Calculated properties

At the a collision-limit estimate on CCSD(T)//PBE0-D3(BJ) level, the gas-phase reaction InMe2(hmds) → InMe2 + hmds (hmds: bis(trimethylsilyl)amido) (remark: not checked against measurements) shows a maximum possible log10 k∞ at 200 °C, k∞ in s⁻¹ of -18.8, a maximum possible log10 k∞ at 300 °C, k∞ in s⁻¹ of -11.9 and a maximum possible log10 k∞ at 400 °C, k∞ in s⁻¹ of -7.0.
At the r2SCAN meta-GGA level, a Zn atom (bonded to 4 O; 3.66 Å from the defect) at interstitial H (charge -1; as a hydroxyl; nearest metals Zn at 2.4 Å, In at 2.6 Å, In at 3.0 Å, Ga at 3.2 Å and Ga at 3.2 Å) in low-density amorphous InGaZnO4 (5.24 g/cm³) (remark: such values missed their lab check; a learned potential made the glass; metals trap two of the electrons, and in HSE06 such forms are almost never as stable as charge +1; includes a lasting rearrangement of the glass) shows an electric quadrupole interaction constant C_Q(⁶⁷Zn) of 12.1 MHz and an EFG asymmetry parameter η of 0.31.
At the HSE06+rVV10 on r2SCAN+rVV10 geometries level, single Bi atom on freestanding 1H-phase MoSe2 monolayer with two Se vacancies on opposite faces at nearest sites (adatom at its adsorption site, supercell with 79 sheet atoms) shows an ε_HOMO relative to E_vac on the atom's side of -5.51 eV and a LUMO energy relative to the vacuum level on the atom's side of -4.83 eV.
According to harmonic transition-state theory on optB88-vdW//rev-vdW-DF2, the reaction cyclo[CH(SiI)CHCHCHCH]* → (Cp)* + SiI* on Ni-terminated δ-Ni2Si(100) (axes b < a < c) (remark: the same calculation in rev-vdW-DF2 missed its lab check on barriers) has a log10(k1/s⁻¹), forward step, T = 200 °C of 7.3, a log10(k1/s⁻¹), forward step, T = 300 °C of 8.4 and a log10(k1/s⁻¹), forward step, T = 400 °C of 9.2.